- Zr₄SO₃H₄Br₄ [No. 160]: rev-vdW-DF2 atomic volume 16 Å^3/atom
- Rb₂Ba₃Cu₂Sb₂S₁₀ [No. 2], Cl(S) (next to 1 Sb), 1 in 20: PBEsol calculated largest eigenvalue gap in the neighborhood of the Fermi level 0.859 eV, calculated E_gap (HOMO-LUMO) 0.068 eV
- Ta₃Nb₂ [No. 139], Mo(Ta) (next to 4 Nb and 4 Ta), 1 in 15: rev-vdW-DF2 DOS within ~0.4 eV of E_F 1.326 states/eV per atom
- Li₂TlCl₃(010) surface [No. 71], 12.8 Å film: r2SCAN+SOC surface energy γ 0.2 J m-2
- CaScCu2Ge2 [P-3m1], neutral Sc vacancy, 24-atom cell: PBEsol DOS within ~0.4 eV of E_F 0.357 states/eV per atom
- ZrCoPt₂(100) surface [No. 139], 7.8 Å film: SevenNet-l3i5 (machine-learned potential) surface energy γ 1.9 J m-2
- DyCoIn₅ [No. 123]: r2SCAN+SOC DOS within ~0.4 eV of E_F 0.600 states/eV per atom, maximum atom-resolved spin moment 4.517 μB, maximum absolute local orbital moment 1.237 μB
- ZrCu₄Al₈ [No. 71], V(Cu)×, 26-atom cell, from the pure elements: HSE06 (remark: doubtful: it includes the strain energy of another functional's geometry) formation energy 0.7 eV
- Co₂Pd₄NiPt [No. 6]: PBEsol calculated bandgap 0.0 eV
- ZrHf₂SeS₅ [No. 8]: r2SCAN+D3(BJ) average bond length from Se to its 3 closest atoms 2.670 angstrom, average bond length from S to its 3 closest atoms 2.544 angstrom
- TaPt₂(001) surface [No. 71], 12.7 Å film: PET-MAD-S 1.6 (machine-learned potential) surface energy γ 2.2 J m-2
- InAlSe₃ [No. 160]: HSE06+D3(BJ) average electron effective mass 0.15 m0
- cotunnite-type EuCl₂: N12 maximum atom-resolved spin moment 6.740 μB
- Au₂Ag₃, slab cut parallel to the (100) plane, about 10 Å thick: PBEsol unit cell dimension a 5.010 angstrom, unit-cell parameter b 7.408 angstrom, mean distance to the closest neighbouring atom 2.777 angstrom, thickness t measured between outermost atomic centres 7.218 angstrom
- Ti₂VAu [No. 123], Cd(Au), 1 in 8: HISS DOS within ~0.4 eV of E_F 0.721 states/eV per atom
- Al₂GaPAs₂ [No. 44]: r²SCAN unit cell dimension a 3.962 angstrom, unit-cell parameter b 11.88 angstrom, lattice parameter c 5.602 angstrom, crystallographic density D_x 3.834 g/cm³, mean distance to the closest neighbouring atom 2.398 angstrom, minimum nearest-neighbour distance 2.368 angstrom
- 4H-GeC [P63mc], neutral Ge-on-C antisite (site 1 of 2), 32-atom cell: r²SCAN average outward displacement of the defect's nearest neighbors 0.209 angstrom, largest atomic shift in the host crystal 0.283 angstrom
- SrZr₂Pt₂ [No. 139], Ptᵢ×, 25-atom cell, from the pure elements: r²SCAN formation energy -0.7 eV
- Cd2Zn3S2Te3 [R3m]: r²SCAN formation energy per atom -0.6 eV/atom
- Ge₂Si₇C(112̄0) surface [No. 160], 7.5 Å film: SCAN+rVV10 E_vac − E_F 4.7 eV
- EuCuAuGe₂ [No. 22]: rMS-RPBEl net magnetic moment μ 1.4 Bohr magnetons per atom
- LaAu₇Zn₅ [No. 5], Pt(Au) (next to 9 Au, 1 La and 4 Zn), 1 in 14: r²SCAN DOS within ~0.4 eV of E_F 0.326 states/eV per atom
- LaPt(100) surface [No. 63], 5.9 Å film: r²SCAN DOS within ~0.2 eV of E_F 0.522 states/eV per atom
- Rb2Li2ThO4 [C2/m], Ta substituting for Th, 25% Ta: r²SCAN (remark: doubtful) net spin magnetization integrated over the cell 1 μB